At the r²SCAN+rVV10 level, one HCl molecule in Si$_{27}$C$_{18}$O$_{45}$H$_{54}$ model of porous organosilicate glass (SiCOH) with two methyls for every three silicon atoms (in one cell's bottleneck (nearest atom of the empty glass 3.03 Å from its center), at the TS, where the tightest contact is H···H at 2.36 Å) (remark: the glass is a bond-switching model; the gas only turns or shifts at the saddle; the top is approximate, as no saddle converged) shows a q$_{Bader}$(molecule) of 0.01 e, an internuclear distance of the molecule's bond of 1.280 Å, a maximum displacement magnitude among the glass matrix atoms of 0.14 Å and a deformation energy of the glass of 0.01 eV.
According to r²SCAN+rVV10, one HF molecule in fluorinated silicate glass (SiOF) containing 7 at.% F (Si$_{36}$F$_8$O$_{68}$ cell) (transition-state structure in the ring of 6 Si and 6 O forming one cell's limiting constriction, whose centre lies 2.26 Å from the nearest atom of the undistorted network, shortest contact 1.56 Å from guest H to host O) (remark: the glass is a bond-switching model) has a q$_{Bader}$(molecule) of -0.06 e, an internuclear distance of the molecule's bond of 0.954 Å, a maximum displacement magnitude among the glass matrix atoms of 0.33 Å and a deformation energy of the glass of 0.23 eV.
At the r²SCAN+rVV10 level, one N2 molecule in amorphous HfO2 (at one cell's lowest site, centred 1.79 Å from the nearest atom of the undisturbed glass, closest contact N to O 2.26 Å, at rest) (remark: a learned potential made the glass; bonds of the glass change; for the intact gas, which may also react with the glass) shows a q$_{Bader}$(molecule) of -0.16 e, an internuclear distance of the molecule's bond of 1.112 Å, a maximum displacement magnitude among the glass matrix atoms of 1.28 Å, a deformation energy of the glass of 0.95 eV and a residual deformation energy of the host after guest removal of 0.36 eV.
At the r²SCAN+rVV10 level, one N2 molecule in organosilicate glass (SiCOH) with one methyl group to three Si (modelled as Si30C10O55H30) (at one cell's lowest site, centred 2.51 Å from the nearest atom of the undisturbed glass, closest contact N to H 2.62 Å, at rest) (remark: the glass is a bond-switching model; a structure isn't fully relaxed) shows a q$_{Bader}$(molecule) of -0.01 e, an internuclear distance of the molecule's bond of 1.112 Å, a maximum displacement magnitude among the glass matrix atoms of 1.89 Å and a deformation energy of the glass of 0.01 eV.
At the r²SCAN+rVV10 level, one NO molecule in SiO$_2$ (amorphous, densified) (lowest-energy interstitial site of one cell, centre 2.51 Å from the nearest pristine host atom, shortest contact with the host N···O 2.57 Å, static configuration) (remark: the glass is a bond-switching model; the search can miss sites where the gas takes an electron or reacts) shows a q$_{Bader}$(molecule) of -0.04 e, a proportion of the isolated molecule's spin that remains localised on it of 0.97, an internuclear distance of the molecule's bond of 1.167 Å, a maximum displacement magnitude among the glass matrix atoms of 0.20 Å and a deformation energy of the glass of 0.09 eV.
At the r²SCAN+rVV10 level, one HF molecule in a-Si:H supercell of composition H$_{12}$Si$_{108}$ (hydrogen atomic fraction 10%) (lowest-energy interstitial site of one cell, centre 2.89 Å from the nearest pristine host atom, shortest contact with the host H···Si 2.28 Å, static configuration) (remark: a learned potential made the glass; for the intact gas, which may also react with the glass) shows a q$_{Bader}$(molecule) of -0.14 e, an internuclear distance of the molecule's bond of 0.962 Å, a maximum displacement magnitude among the glass matrix atoms of 0.10 Å and a deformation energy of the glass of 0.03 eV.
At the r²SCAN+rVV10 level, one CO2 molecule in Si$_4$O$_5$N$_2$ in the amorphous state (transition state for passage through the bottleneck of one cell (ring of 6 Si, 3 N and 3 O), centred 1.77 Å from the nearest atom of the undeformed glass, tightest contact C to O at 2.40 Å) (remark: a learned potential made the glass; for the intact gas, which may also react with the glass) shows a q$_{Bader}$(molecule) of -0.08 e, an internuclear distance of the longest bond in the molecule of 1.170 Å, a maximum displacement magnitude among the glass matrix atoms of 0.64 Å and a deformation energy of the glass of 0.61 eV.
At the r²SCAN+rVV10 level, one HCl molecule in amorphous SiCN:H with a hydrogen content of 21 at.% (simulation cell Si$_{46}$N$_{32}$C$_{26}$H$_{28}$) (lowest-energy interstitial site of one cell, centre 2.26 Å from the nearest pristine host atom, shortest contact with the host H···C 1.90 Å, static configuration) (remark: the glass is a bond-switching model; for the intact gas, which may also react with the glass) shows a q$_{Bader}$(molecule) of -0.08 e, an internuclear distance of the molecule's bond of 1.343 Å, a maximum displacement magnitude among the glass matrix atoms of 0.19 Å and a deformation energy of the glass of 0.14 eV.